Al(NEt2)3 adsorbed on hydroxylated α-Al2O3(0001), with 15.3 bridging OH per nm², coverage 0.73 per nm², intact / r²SCAN+rVV10 (remark: a bond of the surface opens) / deformation energy of the surface: 0.99 eV / deformation energy of the adsorbate: 1.60 eV / interaction energy of the deformed adsorbate and surface: -4.31 eV / nonlocal dispersion term of the adsorption energy: -1.01 eV
gas-phase reaction PH2(tBu) + H2O → PH2(OH) + isobutane / ωB97M-V//PBE0-D3(BJ) (remark: not checked against measurements; the barrier from the reactants' complex may be much higher) / activation enthalpy at 298 K (one step, from separated reactants): 297.7 kJ/mol / Gibbs energy of activation at 298 K and 1 bar (one step, from separated reactants): 341 kJ/mol / Gibbs energy of activation at 500 K and 1 bar (one step, from separated reactants): 371 kJ/mol / Gibbs energy of activation at 700 K and 1 bar (one step, from separated reactants): 401 kJ/mol
Si(001)-(2×1):H surface (termination intact outside the sites involved), band of the antisymmetric C-H stretch of CH3 bonded to Ge (2 modes per cell) at the reacting site after the step SiH3CH3(g) → SiH3* + CH3* (at neighbouring atoms of two dimers in one row (bare Ge and bare Ge)), 2.4 nm² cell / r²SCAN+rVV10 (remark: not checked against measurements; this method's intensities are noisy on Si and Ge, and weak ones by twofold or more; the product may have lower forms) / infrared intensity (per cell, field normal to the surface): 0.1 km/mol
CO adsorbed on Si-terminated C49-TiSi2(021) (axes a < c < b) / rev-vdW-DF2 (remark: this method missed its lab check on binding energies) / harmonic free energy of adsorption at 10 Pa (200 °C): 0.03 eV / harmonic free energy of adsorption at 10 Pa (300 °C): 0.25 eV / harmonic free energy of adsorption at 10 Pa (400 °C): 0.48 eV
dissociation of POF2 into POF and F in the gas phase / B2GP-PLYP-D3(BJ)//ωB97X-D3(BJ) (remark: not checked against measurements) / bond dissociation energy at 0 K: 3.18 eV
aqueous cleavage of the Sn-O bond of Sn(OH)3-OGa(OH)2(H2O) (a cluster model of an oxide of In, Ga, Zn or Sn, such as IGZO or ITO) by oxalic acid, 3 further explicit waters, etchant at 1 mol/L, a path on which the metal first binds the new group / PBE0-D3(BJ)/SMD//B3LYP-D4 (remark: this method missed its lab check; includes the metal's uptake of water; the metal may hold too few waters; forms with a further bridge, which can be much lower, were left out) / Gibbs energy of the product complex relative to the separated reactants (25 °C): -98.4 kJ/mol
amorphous In2O3, O atom (neighbours In at 2.04 Å (which has 4 O), In at 2.08 Å (6 O), In at 2.15 Å (5 O); 2.31 Å from the defect) at an O vacancy (charge 0; the missing O was bonded to 4 In; nearest metals In at 1.8 Å, In at 2.0 Å, In at 2.6 Å, In at 3.0 Å and In at 3.7 Å), 1 eV broadening, energy scale calibrated to ZnO's measured peak / r²SCAN with half a core hole (remark: such values missed their lab check; a learned potential made the glass; it may ionize in a larger cell) / onset of the O K-edge absorption (where the cross-section reaches 0.25 Mb): 530.73 eV / centroid of the O K-edge absorption (over 528 to 548 eV): 538.22 eV / peak energy of the O K-edge absorption (1st of 4 peaks): 532.9 eV / peak energy of the O K-edge absorption (2nd of 4 peaks): 534.5 eV / peak energy of the O K-edge absorption (3rd of 4 peaks): 537.3 eV / peak energy of the O K-edge absorption (4th of 4 peaks): 539.6 eV
adsorbate-free Pt(111), one impact of a neutral 6.8 eV Xe atom, incident at 30° from the normal, on a line that passes 0.92 Å from Pt at the top and 1.86 Å from Pt at the top, slab at 0 K, depths below the host's highest atom, negative above it / r²SCAN molecular dynamics (remark: one trajectory, not a mean) / depth of the projectile (at 1.3 fs): -4.36 Å / depth of the projectile (at 24.1 fs): -3.74 Å / depth of the projectile (at 44.5 fs): -3.17 Å / depth of the projectile (at 65.2 fs): -2.61 Å / depth of the projectile (at 86.9 fs): -2.07 Å / depth of the projectile (at 113.9 fs): -1.66 Å
gaseous Mo(dmae), name: (2-dimethylaminoethoxo)molybdenum / r²SCAN-D4//ωB97X-D3(BJ) (remark: the quartet is spin-contaminated, so the true gap may differ much) / electronic energy of the quartet relative to the sextet: 0.78 eV
beta-Ga2O3 in C2/m, Li migration by the interstitial mechanism, path: the lowest for long-range travel along one line, charge +1 / DFT (PBEsol) (remark: not checked against measurements) / lowest principal value of the saddle's elastic dipole less the ground state's orientation average (positive if it expands the crystal): -1.4 eV / middle principal value of the saddle's elastic dipole less the ground state's orientation average (positive if it expands the crystal): -0.5 eV / highest principal value of the saddle's elastic dipole less the ground state's orientation average (positive if it expands the crystal): 3.9 eV
Ru(0001) (clean surface), reaction Si(OH)(OtBu)3 → C12H27O4Si* + H* (by O-H scission; Si(OH)(OtBu)3 = tris(tert-butoxy)(hydroxy)silane), 1.01 nm² cell, gas at 10 Pa / transition-state theory on r²SCAN+rVV10 (remark: this method missed its lab check on sticking probabilities; crowded by its periodic images; with estimated vibrations) / Arrhenius activation energy of the reaction from the adsorbed state (250 °C): 0.25 eV / log10 of the prefactor of the reaction from the adsorbed state in s⁻¹ (250 °C): 12.1 / log10 of the rate constant of the reaction from the adsorbed state in s⁻¹ (250 °C): 9.7 / log10 of the reverse rate constant in s⁻¹ (250 °C): 0.4 / log10 of the reaction probability per collision (250 °C): 0.0
atomic O adsorbed on β-Si3N4(0001) with 6.0 NH2 and 6.0 NH per nm², coverage 0.67 per nm², reacted: NOH2 (with NH2 from the surface, on Si) / rev-vdW-DF2//r²SCAN+rVV10 (remark: not checked against measurements; other products may be lower) / reactive adsorption energy from the gas (negative if exothermic): -3.46 eV